formula & system & theory & result \\
\hline
aqueous-phase [Hf(C$_2$H$_4$NO$_2$)(OH)(H$_2$O)$_4$]2+ & pentagonal bipyramidal, singlet, ligand bound by 1 O on N and 1 carbonyl O, protonated at amide N; ligand, in any protonation state: acetohydroxamate & ωB97M-V/SMD//B3LYP-D4 with 12 explicit outer waters & total intrinsic atomic orbital charge on the outer waters 0.55 e \\
GaN & Fe substituting for Ga paired with Li substituting for Ga (FeGa–LiGa), charge -2, spin 5/2, about Cs symmetry, nucleus: N with 3 Ga at 1.93 to 1.94 Å and 1 Fe at 2.02 Å, 2.02 Å from the atom with the most spin & HSE06 & net p spin on the atom (in its PAW sphere) 0.084 electrons \\